Calculated properties

According to r²SCAN, GaSbO4 (gallium antimonate) [#65] has a crystallographic density Dx of 6.56 g cm⁻³, an E_hull (compound itself excluded from the hull) of -99 meV atom⁻¹ and a cohesive energy per atom of 4.59 eV per atom. As measured, GaSbO4 (rutile, P42/mnm) has a density of 6.54 g/cm³.
According to r²SCAN, Ti6Ni7Al16 [Fm-3m] has a crystallographic density Dx of 4.64 g cm⁻³, an E_hull (compound itself excluded from the hull) of -29 meV atom⁻¹, a cohesive energy per atom of 4.68 eV per atom and a DOS(EF) of 0.35 per eV per atom.
According to r²SCAN, ScRh4In3 [I4/mmm] has a crystallographic density Dx of 10.13 g cm⁻³, an E_hull (compound itself excluded from the hull) of 0 meV atom⁻¹, a cohesive energy per atom of 4.84 eV per atom and a DOS(EF) of 0.39 per eV per atom.
According to r²SCAN, chalcopyrite BeSiP2 has a crystallographic density Dx of 2.46 g cm⁻³, an E_hull (compound itself excluded from the hull) of -153 meV atom⁻¹ and a cohesive energy per atom of 4.26 eV per atom.
At the r²SCAN+rVV10 level, CaSnTe2 [#166] shows a crystallographic density Dx of 5.31 g cm⁻³, an E_hull (compound itself excluded from the hull) of 52 meV atom⁻¹ and a cohesive energy per atom of 3.72 eV per atom.
At the r²SCAN level, ZrNb2O6 [#136] (spin polarization neglected) shows a crystallographic density Dx of 5.64 g cm⁻³ and a cohesive energy per atom of 6.98 eV per atom.
According to r²SCAN, BaCuSF (barium copper sulfide fluoride) [#129] has a crystallographic density Dx of 5.51 g cm⁻³, an E_hull (compound itself excluded from the hull) of -7 meV atom⁻¹ and a cohesive energy per atom of 4.72 eV per atom.
At the r²SCAN level, Cs2Te2 [#194] shows a crystallographic density Dx of 4.06 g cm⁻³, an E_hull (compound itself excluded from the hull) of 17 meV atom⁻¹ and a cohesive energy per atom of 2.54 eV per atom.
At the LAK level, chalcopyrite magnesium silicon diphosphide [#122] shows a crystallographic density Dx of 2.26 g cm⁻³ and an E_hull (compound itself excluded from the hull) of -103 meV atom⁻¹. In the lab, it shows a density of 2.3 g/cm³ (chalcopyrite, 298 K, X-ray).
According to r²SCAN, Ca7La [#225] (spin polarization neglected) has a crystallographic density Dx of 2.05 g cm⁻³, a cohesive energy per atom of 2.27 eV per atom and a DOS(EF) of 1.837 per eV per atom.
According to r²SCAN+rVV10, Ba2ZnSe3 [Pnma] has a crystallographic density Dx of 5.42 g cm⁻³, an E_hull (compound itself excluded from the hull) of -17 meV atom⁻¹ and a cohesive energy per atom of 4.26 eV per atom.
According to r²SCAN, Co3ZnGa2 [#191] has a crystallographic density Dx of 7.43 g cm⁻³, an E_hull (compound itself excluded from the hull) of 75 meV atom⁻¹, a cohesive energy per atom of 3.63 eV per atom and a DOS(EF) of 0.50 per eV per atom.